## Mo–O bond cleavage in MoO2(OH)-OMoO2OH (MoO3 cluster model) by acetic acid in aqueous solution, 3 further explicit waters, etchant at 1 mol/L, a path on which the metal first binds the new group
ωB97M-V/SMD//B3LYP-D4 results
remark: this method missed its lab check; includes the metal's uptake of water; the metal may hold too few waters; forms with a further bridge, which can be much lower, were left out
Gibbs free energy change from the separated reactants to the product complex at 25 °C: 56.8 kJ/mol

## bulk AlF3 crystal [R-3c], etch reaction AlF3(s) + HCl(g) → AlF2Cl(g) + HF(g)
HSE06-D3(BJ)//r2SCAN+rVV10 results
remark: only r2SCAN+rVV10 has a lab check's verdict
overall energy of reaction per atom etched: 3.29 eV